Relaxed structures from a DFT study of the gas-phase protolysis Ti(N(CH3)2)2Cl2 + HI → Ti(N(CH3)2)Cl2I + HN(CH3)2

They can include metastable forms and fragments. Learned potentials proposed many of the starting structures.

A free molecule (2 C, 2 Cl, 6 H, 1 I, 1 N and 1 Ti atoms, singlet), relaxed in ωB97X-D3(BJ):
13
pbc="F F F"
Ti 1.02 0.964 0.901
C 0.01 -1.611 -0.161
H 0.847 -2.016 0.422
H 0.171 -1.848 -1.227
H -0.922 -2.1 0.171
N -0.085 -0.174 0.024
C -1.169 0.472 -0.706
H -2.145 0.082 -0.37
H -1.16 1.559 -0.537
H -1.055 0.297 -1.79
Cl -0.173 2.344 2.128
Cl 2.428 -0.213 2.083
I 2.233 2.244 -0.937

The products' complex (4 C, 2 Cl, 13 H, 1 I, 2 N and 1 Ti atoms, singlet), relaxed in ωB97X-D3(BJ):
23
pbc="F F F"
Ti 0.152 -0.276 0.218
C -1.232 -2.847 -0.392
H -1.43 -3.732 0.238
H -1.004 -3.197 -1.415
H -2.131 -2.222 -0.421
N -0.103 -2.102 0.141
C 1.071 -2.958 0.293
H 0.843 -3.779 0.994
H 1.929 -2.397 0.682
H 1.354 -3.386 -0.685
C -0.379 2.647 -1.167
H -1.458 2.55 -0.988
H -0.131 3.716 -1.285
H -0.123 2.111 -2.088
N 0.345 2.058 -0.025
C 0.054 2.82 1.203
H 0.682 2.459 2.025
H -1.001 2.668 1.472
H 0.23 3.899 1.053
Cl 1.504 -0.077 1.975
Cl -2.02 0.226 0.415
I 1.507 -0.309 -2.024
H 1.341 2.127 -0.219
